Relaxed structures from a DFT study of a regular Al-O bond near the interface of Al2O3 on As-terminated In0.5Ga0.5As(001)

They can include metastable forms and reference structures, such as a clean host or a free molecule. Learned potentials proposed many of the starting structures, and made any amorphous part.

A reaction's end (Al58As56ClGa24H5In24O81), relaxed in HSE06:
249
Lattice="11.849 0 0 0 11.7451 0 -0.5169 -0.4714 31.2563" pbc="T T T"
As 0.922 0.74 0.219
As 7.959 2.076 0.247
As 4.157 4.715 0.208
As 8.115 7.744 0.269
As 10.654 4.837 0.392
H 5.259 5.746 0.403
As 0.664 6.5 0.489
As 9.592 9.692 0.649
As 3.454 9.344 0.651
In 11.803 2.761 1.556
In 5.786 8.727 1.553
Ga 2.648 11.479 1.598
Ga 8.521 0.006 1.746
In 5.715 2.941 1.678
Ga 2.622 5.723 1.889
Ga 9.003 5.936 1.852
In 11.69 8.61 1.873
As 4.103 1.312 3.006
As 10.084 1.394 3.099
As 7.378 4.417 3.098
As 4.183 7.198 3.17
As 7.239 10.182 3.2
As 1.407 4.127 3.284
As 1.382 10.141 3.288
As 10.135 7.29 3.501
Ga 8.684 2.838 4.565
In 5.646 11.672 4.633
Ga 2.837 2.734 4.664
In 5.709 5.723 4.675
Ga 2.797 8.649 4.659
In 11.58 11.627 4.655
In 11.712 5.652 4.766
Ga 8.642 8.759 4.752
As 1.402 1.307 6.112
As 7.305 1.376 6.064
As 4.16 4.218 6.146
As 10.014 4.242 6.145
As 7.267 7.24 6.144
As 4.112 10.165 6.128
As 1.435 7.202 6.151
As 10.027 10.195 6.184
Ga 8.653 -0.073 7.583
In 5.751 2.788 7.628
In 11.66 2.79 7.582
Ga 2.78 5.719 7.58
Ga 8.657 5.768 7.583
In 5.698 8.713 7.625
In 11.648 8.675 7.596
Ga 2.742 11.602 7.609
As 10.043 1.349 9.048
As 1.385 4.292 9.041
As 4.126 1.325 9.076
As 7.303 4.313 9.077
As 4.111 7.196 9.051
As 10.024 7.225 9.062
As 1.376 10.149 9.081
As 7.305 10.2 9.06
In 11.629 -0.11 10.535
Ga 2.758 2.833 10.498
Ga 8.701 2.841 10.494
In 11.604 5.729 10.516
Ga 2.733 8.638 10.516
Ga 8.661 8.727 10.527
In 5.732 -0.111 10.574
In 5.677 5.755 10.556
As 4.146 10.081 11.948
As 1.35 1.432 11.959
As 7.333 1.433 11.987
As 10.058 4.234 12.014
As 4.101 4.261 12.035
As 1.331 7.189 11.985
As 7.272 7.248 11.982
As 10.042 10.185 12.013
Ga 2.766 -0.11 13.246
Ga 8.728 0.01 13.444
Ga 8.629 5.724 13.368
In 5.768 2.863 13.532
Ga 2.645 5.69 13.462
In 5.694 8.659 13.545
In 11.608 8.666 13.474
In -0.185 2.846 13.585
As 1.348 10.327 14.728
As 4.09 1.292 14.767
As 9.925 7.152 14.843
As 7.339 10.302 14.823
As 3.977 7.142 14.901
As 7.298 4.432 15.031
As 10.094 1.39 15.097
As 1.355 4.296 15.149
Ga 2.781 8.947 16.138
Ga 8.695 8.807 16.225
In 5.643 -0.095 16.317
Ga 2.754 2.557 16.425
Ga 8.692 2.962 16.459
In 5.487 5.716 16.543
In 11.496 5.852 16.491
In -0.138 -0.165 16.563
As 0.596 8.137 17.419
As 6.558 7.982 17.479
H 8.458 0.328 17.701
As 4.589 3.478 17.743
As 4.667 9.647 17.739
As 2.093 0.57 17.754
As 7.349 1.363 17.775
As 10.491 9.568 17.792
As 10.02 4.505 18.254
Cl 3.228 6.8 18.554
H 3.65 8.113 18.588
H 0.832 7.923 18.893
Al 3.065 3.888 19.492
O 9.608 -0.224 19.758
O 1.459 4.595 19.797
O 6.898 5.891 19.828
Al -0.129 3.725 19.883
Al 6.927 7.826 19.896
O 0.018 1.939 19.983
Al 8.656 5.701 19.984
Al 1.582 1.014 20.079
Al 7.497 1.714 20.221
O 6.952 9.602 20.19
O 4.564 0.3 20.334
O 8.795 7.478 20.4
Al 10.422 1.046 20.524
O 9.156 2.332 20.536
Al 8.364 10.644 20.514
O 2.783 2.421 20.662
O 6.115 2.745 20.733
O 3.889 5.005 20.71
Al 5.684 10.809 20.701
Al 4.526 1.903 20.812
Al 5.507 5.714 20.902
O 7.17 0.14 20.991
Al 2.191 5.81 21.054
O 5.477 7.487 21.103
O 1.145 -0.168 21.272
O 2.688 7.477 21.491
O 11.171 3.851 21.605
O 8.771 4.949 21.612
O 0.433 6.368 21.597
Al 9.863 8.226 21.672
O -0.283 8.855 21.864
O 9.164 9.857 21.88
Al 9.363 3.314 22.031
Al 4.189 8.284 22.062
O 4.775 10.006 22.058
O 10.525 0.73 22.297
O 6.287 5.103 22.424
Al 1.115 7.82 22.413
Al 0.666 10.37 22.381
O 4.439 2.61 22.532
Al 6.203 3.303 22.477
O 2.004 4.742 22.531
Al 0.217 4.978 22.636
O 7.823 2.533 22.66
Al 2.746 3.189 22.763
Al 7.954 5.873 22.937
O 9.291 7.151 22.995
O 1.947 9.376 23.058
Al 9.754 10.835 23.231
Al 11.446 1.833 23.345
O 1.28 2.392 23.318
Al 4.817 10.951 23.62
O 10.132 2.983 23.684
O 5.921 0.721 23.772
O 4.14 7.704 23.763
O 11.427 10.713 23.831
O 8.494 0.004 24.029
Al 7.499 1.464 24.031
O 3.567 0.487 24.142
O 1.26 7.269 24.111
O 6.147 3.129 24.328
O -0.38 5.152 24.326
O 7.113 7.022 24.26
O 8.348 4.833 24.397
O 6.154 9.983 24.401
Al 4.662 1.917 24.45
O 9.064 9.42 24.528
O 3.253 3.279 24.629
Al 8.826 7.699 24.633
Al 2.601 8.544 24.582
Al 5.423 7.161 24.825
Al 9.99 4.269 24.909
O 3.788 9.945 24.878
O 0 1.383 25.021
Al 7.735 10.433 24.977
Al 6.707 4.613 25.111
Al 1.558 2.369 25.216
O 5.139 5.454 25.283
Al 0.849 6.049 25.34
Al -0.105 -0.302 25.408
Al 3.045 -0.319 25.692
O 7.925 1.647 25.82
Al 3.624 4.591 25.822
O 2.509 5.884 25.96
O 9.601 6.965 25.965
Al 5.344 9.825 26.02
O 1.378 10.722 25.951
O 1.019 3.674 26.238
O 2.485 1.283 26.293
O 4.964 1.956 26.273
O 5.359 8.07 26.349
O 2.248 8.416 26.334
O 10.351 0.027 26.496
O 9.889 3.433 26.458
Al 9.549 1.649 26.618
O 7.134 10.241 26.613
Al 6.58 2.318 26.766
O 6.847 4.079 26.759
O 0.325 6.677 26.924
O 4.44 11.092 26.897
Al 10.618 7.527 27.248
O 11.168 9.227 27.277
Al 1.158 9.533 27.354
Al 3.524 2.015 27.547
O 3.532 3.834 27.464
Al 2.174 6.964 27.488
Al 1.138 3.641 27.979
Al 10.651 10.803 28
Al 5.232 7.598 28.081
Al 9.718 3.691 28.314
O 3.859 6.508 28.27
Al 7.712 10.004 28.276
O 9.401 1.918 28.384
O 6.922 2.001 28.428
Al 6.782 4.825 28.357
O 6.612 6.557 28.447
O 8.414 8.449 28.395
O 0.49 11.1 28.387
O 1.876 2.111 28.62
O -0.467 4.086 28.678
O 1.71 5.27 28.71
O 1.8 8.427 28.669
O 9.073 11.101 28.724
Al 4.774 11.202 28.66
O 8.488 4.895 28.765
O 10.358 6.739 28.835
O 4.726 9.139 28.806
O 4.477 1.319 28.911
Al 3.64 4.87 28.985
O 6.569 11.155 29.029
Al 8.459 6.843 29.107
Al 8.022 0.791 29.215
O 5.45 4.075 29.223
O 3 11.023 29.198
Al -0.063 5.716 29.337
Al 1.573 0.441 29.355
Al 3.078 9.261 29.598
Al 5.696 2.335 29.7
H 9.486 9.434 30.475

A reaction's end (Al58As56ClGa24H5In24O81), relaxed in HSE06:
249
Lattice="11.849 0 0 0 11.7451 0 -0.5169 -0.4714 31.2563" pbc="T T T"
As 0.933 0.729 0.221
As 7.96 2.066 0.247
As 4.161 4.711 0.211
As 8.127 7.737 0.274
As 10.667 4.83 0.402
H 5.263 5.742 0.406
As 0.674 6.496 0.501
As 3.467 9.335 0.644
As 9.604 9.686 0.653
In 11.82 2.752 1.56
In 5.8 8.722 1.552
Ga 2.664 11.469 1.596
Ga 8.532 0.001 1.747
In 5.725 2.939 1.678
Ga 2.636 5.716 1.897
Ga 9.016 5.929 1.86
In 11.701 8.607 1.882
As 4.121 1.303 3.009
As 10.1 1.385 3.103
As 7.393 4.407 3.104
As 4.2 7.193 3.175
As 7.256 10.173 3.204
As 1.424 4.117 3.292
As 1.402 10.133 3.293
As 10.151 7.281 3.51
Ga 8.703 2.83 4.57
In 5.667 11.665 4.638
Ga 2.859 2.724 4.67
In 5.729 5.719 4.68
Ga 2.818 8.642 4.666
In 11.601 11.62 4.659
In 11.732 5.645 4.772
Ga 8.661 8.752 4.759
As 1.427 1.296 6.12
As 7.33 1.365 6.072
As 4.138 10.155 6.137
As 4.186 4.208 6.153
As 10.037 4.231 6.152
As 1.46 7.191 6.16
As 7.291 7.228 6.153
As 10.052 10.185 6.191
Ga 8.68 -0.084 7.591
In 5.776 2.777 7.637
In 11.686 2.78 7.589
Ga 2.807 5.706 7.588
Ga 8.683 5.754 7.591
In 5.724 8.702 7.634
In 11.674 8.666 7.604
Ga 2.768 11.59 7.618
As 4.153 1.314 9.087
As 10.075 1.334 9.058
As 1.416 4.276 9.053
As 7.334 4.296 9.09
As 4.138 7.182 9.061
As 10.053 7.211 9.069
As 1.405 10.136 9.093
As 7.334 10.186 9.07
In 11.662 -0.12 10.548
Ga 2.785 2.815 10.517
Ga 8.733 2.821 10.507
In 11.637 5.716 10.521
Ga 2.763 8.623 10.528
Ga 8.696 8.715 10.535
In 5.759 -0.127 10.582
In 5.705 5.739 10.563
As 1.384 1.411 11.986
As 7.371 1.402 12.001
As 4.133 4.246 12.049
As 10.102 4.213 12.022
As 1.358 7.175 11.999
As 7.303 7.235 11.985
As 4.17 10.069 11.962
As 10.082 10.168 12.026
Ga 2.792 -0.136 13.285
Ga 8.676 5.715 13.356
Ga 8.766 -0.021 13.465
In 5.795 2.827 13.533
Ga 2.675 5.676 13.473
In -0.197 8.663 13.498
In 5.735 8.657 13.546
In -0.149 2.827 13.611
As 4.147 1.248 14.79
As 9.957 7.142 14.846
As 1.391 10.297 14.788
As 3.981 7.175 14.897
As 7.374 10.28 14.852
As 7.349 4.405 15.001
As 10.135 1.36 15.122
As 1.399 4.281 15.178
Ga 8.729 8.783 16.247
Ga 2.802 8.937 16.268
In 5.646 -0.186 16.374
Ga 2.782 2.488 16.431
In 5.473 5.666 16.416
Ga 8.7 2.92 16.451
In 11.53 5.859 16.494
In -0.094 -0.183 16.62
As 6.554 7.919 17.494
As 0.597 8.127 17.483
As 4.679 3.401 17.743
H 8.476 0.337 17.751
As 2.13 0.555 17.829
As 7.35 1.355 17.791
As 4.66 9.627 17.842
As 10.488 9.554 17.841
As 10.063 4.507 18.259
Cl 3.168 6.707 18.404
H 6.571 5.205 18.87
Al 3.156 4.624 19.014
H 0.826 7.889 18.952
O 6.873 5.515 19.744
O 9.632 -0.185 19.758
O 1.522 4.611 19.767
Al -0.052 3.736 19.888
Al 6.93 8.028 19.878
O 0.01 1.956 19.966
Al 8.728 5.678 19.986
O 6.955 9.748 20.148
Al 1.566 1.028 20.164
Al 7.458 1.797 20.24
O 4.602 0.449 20.27
O 8.642 7.448 20.442
Al 10.421 1.092 20.531
O 9.141 2.377 20.524
Al 8.365 10.756 20.533
Al 4.427 2.064 20.735
O 6.085 2.848 20.714
O 3.91 5.078 20.651
Al 5.662 10.935 20.671
O 7.17 0.228 21.03
O 2.648 2.26 20.953
Al 5.5 5.712 20.953
Al 2.207 5.768 21.113
O 5.587 7.483 21.057
O 1.016 -0.213 21.246
O 2.72 7.46 21.488
O 11.176 3.865 21.593
O 8.774 4.987 21.625
O 0.466 6.339 21.614
Al 9.816 8.254 21.69
O -0.32 8.816 21.88
O 9.137 9.889 21.871
Al 9.362 3.335 22.028
Al 4.221 8.304 22.012
O 4.776 10.045 22.005
O 10.463 0.777 22.315
O 6.305 5.144 22.433
Al 1.122 7.804 22.406
Al 0.616 10.343 22.384
O 4.454 2.689 22.534
Al 6.181 3.325 22.478
O 2.014 4.677 22.538
O 7.805 2.565 22.642
Al 2.671 3.049 22.641
Al 0.236 4.947 22.658
Al 7.959 5.905 22.966
O 9.29 7.177 23.007
O 1.917 9.37 23.044
Al 9.725 10.876 23.229
Al 11.384 1.834 23.406
O 1.204 2.39 23.382
Al 4.806 10.98 23.597
O 10.103 3.027 23.69
O 4.176 7.729 23.717
O 5.897 0.746 23.766
O 11.399 10.746 23.827
O 8.461 0.034 24.024
Al 7.47 1.502 24.028
O 3.542 0.505 24.117
O 1.291 7.249 24.103
O 6.161 3.137 24.336
O -0.379 5.163 24.334
O 7.118 7.065 24.259
Al 4.631 1.949 24.432
O 8.338 4.865 24.418
O 6.139 10.007 24.385
O 9.049 9.453 24.521
O 3.227 3.254 24.648
Al 8.823 7.734 24.648
Al 2.603 8.548 24.561
Al 5.424 7.169 24.813
O 3.773 9.959 24.847
Al 9.983 4.303 24.926
Al 7.714 10.462 24.975
O -0.083 1.413 25.097
Al 6.705 4.613 25.13
Al 1.54 2.395 25.231
O 5.141 5.46 25.266
Al 0.868 6.034 25.343
Al -0.135 -0.295 25.423
Al 3.025 -0.306 25.67
O 7.924 1.662 25.819
Al 3.621 4.579 25.805
O 1.358 10.727 25.932
O 2.529 5.892 25.964
O 9.605 6.981 25.963
Al 5.324 9.834 26.001
O 1.006 3.708 26.249
O 2.458 1.282 26.295
O 4.957 1.955 26.266
O 5.341 8.078 26.336
O 2.252 8.429 26.319
O 10.306 -0.006 26.501
O 9.879 3.451 26.464
Al 9.561 1.653 26.602
O 7.116 10.241 26.607
Al 6.572 2.316 26.767
O 6.833 4.08 26.773
O 0.337 6.681 26.917
O 4.416 11.092 26.88
Al 10.633 7.523 27.247
O 11.169 9.224 27.282
Al 1.157 9.542 27.342
Al 3.518 2.02 27.533
O 3.532 3.839 27.462
Al 2.182 6.978 27.479
Al 1.131 3.649 27.989
Al 10.637 10.793 28.007
Al 5.228 7.604 28.071
Al 9.712 3.692 28.315
O 3.855 6.517 28.275
Al 7.697 10.008 28.272
O 9.402 1.915 28.374
O 6.92 2.007 28.431
Al 6.775 4.826 28.369
O 6.606 6.561 28.441
O 8.399 8.454 28.398
O 0.48 11.11 28.375
O 1.868 2.117 28.62
Al 4.763 11.207 28.644
O -0.475 4.088 28.689
O 1.707 5.269 28.723
O 1.802 8.437 28.657
O 9.062 11.094 28.74
O 8.483 4.898 28.772
O 10.361 6.741 28.833
O 4.724 9.147 28.794
O 4.469 1.322 28.899
Al 3.633 4.874 28.981
O 6.557 11.165 29.017
Al 8.457 6.847 29.104
Al 8.02 0.794 29.208
O 5.444 4.077 29.232
O 2.993 11.027 29.192
Al 1.567 0.446 29.347
Al -0.066 5.714 29.351
Al 3.078 9.266 29.591
Al 5.687 2.332 29.697
H 9.497 9.423 30.478
